TaGa2Al3 (P-4m2) by SevenNet-0 (machine-learned potential) → G_VRH 8.19 GPa, Young's modulus (Voigt–Reuss–Hill average) 23.85 GPa, C11 107.4 GPa, C12 87.04 GPa, C13 67.65 GPa, C33 147.0 GPa
orthorhombic YOF (Pnma) by GGA-PBEsol → G_VRH 48.56 GPa, Young's modulus (Voigt–Reuss–Hill average) 125.2 GPa, polycrystalline Poisson's ratio ν (Hill average) 0.289, polycrystalline P-wave velocity 5.660 km s⁻¹, speed of sound (shear waves, polycrystal) 3.084 km s⁻¹
monoclinic SrMgAg2AlIn (C2/m) by PET-MAD-S 1.6 (machine-learned potential) → G_VRH 23.67 GPa, Young's modulus (Voigt–Reuss–Hill average) 61.22 GPa, ω_max(Γ) of the simulation cell 277.0 cm^-1, ΔE_mix vs. P-3m1 SrMgAg2In2 and P-3m1 SrMgAg2Al2 0.222 meV/atom, polycrystalline Poisson's ratio ν (Hill average) 0.293, polycrystalline P-wave velocity 3.826 km s⁻¹
orthorhombic Ti3NbCN3 (Pmm2) by SevenNet-l3i5 (machine-learned potential) → G_VRH 150.8 GPa, Young's modulus (Voigt–Reuss–Hill average) 386.6 GPa, polycrystalline Poisson's ratio ν (Hill average) 0.281, polycrystalline P-wave velocity 9.120 km s⁻¹, speed of sound (shear waves, polycrystal) 5.031 km s⁻¹, ΘD (elastic) 771.7 K
orthorhombic Ta2Mo (Fmmm) by PET-OMat-S (machine-learned potential) → G_VRH 52.32 GPa, Young's modulus (Voigt–Reuss–Hill average) 144.6 GPa, polycrystalline Poisson's ratio ν (Hill average) 0.382, polycrystalline P-wave velocity 4.334 km s⁻¹, speed of sound (shear waves, polycrystal) 1.894 km s⁻¹, ΘD (elastic) 245.8 K
cubic Y4Pd3PtBi4 (P-43m) by HSE06 → G_VRH 44.26 GPa, Young's modulus (Voigt–Reuss–Hill average) 113.7 GPa, C11 142.1 GPa, C12 60.59 GPa, C44 46.74 GPa, polycrystalline Poisson's ratio ν (Hill average) 0.284
hexagonal KLiS (P-6m2) by optPBE-vdW → G_VRH 18.70 GPa, Young's modulus (Voigt–Reuss–Hill average) 45.86 GPa, C11 66.12 GPa, C12 19.60 GPa, C13 8.79 GPa
monoclinic IrAgCu2 (P2/m) by PET-OMat-S (machine-learned potential) → G_VRH 53.03 GPa, Young's modulus (Voigt–Reuss–Hill average) 143.8 GPa, polycrystalline Poisson's ratio ν (Hill average) 0.356, polycrystalline P-wave velocity 4.336 km s⁻¹, speed of sound (shear waves, polycrystal) 2.053 km s⁻¹, ΘD (elastic) 284.7 K
monoclinic TiGeN2O (Cc) by MACE-MPA-0 (machine-learned potential) → G_VRH 32.41 GPa, Young's modulus (Voigt–Reuss–Hill average) 82.23 GPa, ω_max(Γ) of the simulation cell 690.0 cm^-1, ΔE_mix vs. Cmc21 Ge2N2O and Cmc21 Ti2N2O 48.95 meV/atom, polycrystalline Poisson's ratio ν (Hill average) 0.269, polycrystalline P-wave velocity 5.456 km s⁻¹
Al6Si5 (R-3c) by MACE-MPA-0 (machine-learned potential) → G_VRH 20.82 GPa, Young's modulus (Voigt–Reuss–Hill average) 57.10 GPa, C11 96.53 GPa, C12 51.26 GPa, C13 65.47 GPa, C33 119.0 GPa
tetragonal SrCdF4 (I4_1/a) by r²SCAN → G_VRH 28.63 GPa, Young's modulus (Voigt–Reuss–Hill average) 74.21 GPa, C11 135.0 GPa, C12 43.10 GPa, C13 28.15 GPa
cubic ordered Mg0.25Zn0.75Se (P-43m) by PET-MAD-S 1.6 (machine-learned potential) → G_VRH 26.20 GPa, Young's modulus (Voigt–Reuss–Hill average) 68.19 GPa, C11 79.37 GPa, C12 46.08 GPa, C44 35.52 GPa, polycrystalline Poisson's ratio ν (Hill average) 0.301
orthorhombic Cs2Rb2AuI3 (Cmmm) by PET-MAD-S 1.6+D3(BJ) (machine-learned potential) → G_VRH 5.52 GPa, Young's modulus (Voigt–Reuss–Hill average) 14.05 GPa, ω_max(Γ) of the simulation cell 87.08 cm^-1, polycrystalline Poisson's ratio ν (Hill average) 0.273, polycrystalline P-wave velocity 2.057 km s⁻¹, speed of sound (shear waves, polycrystal) 1.149 km s⁻¹
rhombohedral CdAlSbSe (R3m) by MACE-MPA-0+D3(BJ) (machine-learned potential) → G_VRH 16.84 GPa, Young's modulus (Voigt–Reuss–Hill average) 45.39 GPa, C11 73.64 GPa, C12 37.26 GPa, C13 33.53 GPa, C33 93.62 GPa
LuCuOS (Cmme) by SevenNet-0 (machine-learned potential) → G_VRH 28.00 GPa, Young's modulus (Voigt–Reuss–Hill average) 76.60 GPa, polycrystalline Poisson's ratio ν (Hill average) 0.368, polycrystalline P-wave velocity 4.192 km s⁻¹, speed of sound (shear waves, polycrystal) 1.917 km s⁻¹, ΘD (elastic) 257.3 K
hexagonal Ta2ZrN3 (P-62c) by PET-OMat-S (machine-learned potential) → G_VRH 157.8 GPa, Young's modulus (Voigt–Reuss–Hill average) 395.2 GPa, C11 452.3 GPa, C12 177.9 GPa, C13 145.5 GPa, C33 558.5 GPa
rhombohedral ordered In0.8Ga0.2As0.4P0.6 (R3m) by PET-OMat-S (machine-learned potential) → G_VRH 29.70 GPa, Young's modulus (Voigt–Reuss–Hill average) 75.55 GPa, C11 98.28 GPa, C12 34.90 GPa, C13 29.69 GPa, C33 112.5 GPa
orthorhombic TaCrMn (Imma) by PET-OMat-S (machine-learned potential) → G_VRH 65.28 GPa, Young's modulus (Voigt–Reuss–Hill average) 178.4 GPa, polycrystalline Poisson's ratio ν (Hill average) 0.366, polycrystalline P-wave velocity 5.120 km s⁻¹, speed of sound (shear waves, polycrystal) 2.353 km s⁻¹, ΘD (elastic) 331.4 K
GeSiO4 (Cmmm) by r²SCAN → G_VRH 182.3 GPa, Young's modulus (Voigt–Reuss–Hill average) 450.1 GPa, polycrystalline Poisson's ratio ν (Hill average) 0.235, polycrystalline P-wave velocity 9.931 km s⁻¹, speed of sound (shear waves, polycrystal) 5.847 km s⁻¹
CaCdF2Cl2 (P2/m) by SevenNet-0+D3(BJ) (machine-learned potential) → G_VRH 10.55 GPa, Young's modulus (Voigt–Reuss–Hill average) 28.11 GPa, ω_max(Γ) of the simulation cell 340.6 cm^-1, ΔE_mix vs. R-3m CdFCl and R-3m CaFCl -10.48 meV/atom, polycrystalline Poisson's ratio ν (Hill average) 0.332
Ba2SrCa7Zn2 (I4mm) by PET-OMat-S (machine-learned potential) → G_VRH 9.69 GPa, Young's modulus (Voigt–Reuss–Hill average) 24.35 GPa, C11 25.45 GPa, C12 14.50 GPa, C13 11.14 GPa, C33 25.72 GPa
rhombohedral ordered Cd0.2Zn0.8S0.2Se0.8 (R3m) by MACE-MPA-0 (machine-learned potential) → G_VRH 22.54 GPa, Young's modulus (Voigt–Reuss–Hill average) 59.27 GPa, C11 88.73 GPa, C12 36.31 GPa, C13 31.53 GPa, C33 105.3 GPa
tetragonal Rb2HI (P4/mmm) by GGA-PBEsol → G_VRH 6.03 GPa, Young's modulus (Voigt–Reuss–Hill average) 15.35 GPa, ω_max(Γ) of the simulation cell 290.5 cm^-1, polycrystalline Poisson's ratio ν (Hill average) 0.272, polycrystalline P-wave velocity 2.559 km s⁻¹, speed of sound (shear waves, polycrystal) 1.432 km s⁻¹
cubic Cd6HfO8 (Fm-3m) by MACE-MPA-0 (machine-learned potential) → G_VRH 41.85 GPa, Young's modulus (Voigt–Reuss–Hill average) 111.5 GPa, C11 157.6 GPa, C12 87.20 GPa, C44 46.97 GPa, ω_max(Γ) of the simulation cell 570.3 cm^-1